First-principles data

Crystal  Symmetry  System  Functional  Remark  Substitution energy [eV]
monoclinic Al5Ru6P  #12  Zn on the Al site (site 2 of 3), substituted fraction x = 1/10  DFT-r2SCAN  -  1.76
tetragonal ZnNi2V  #123  Al on the Zn site, substituted fraction x = 1/8  AM05  doubtful: it includes the strain energy of another functional's geometry  -0.64
monoclinic AlGa5As5Sb  #6  Pb on the Al site, substituted fraction x = 1/4  r²SCAN+rVV10  -  2.08
monoclinic Ge7S2Se3Te2  #8  As on the Te site (site 2 of 2), substituted fraction x = 1/6  DFT-HSE06  -  0.46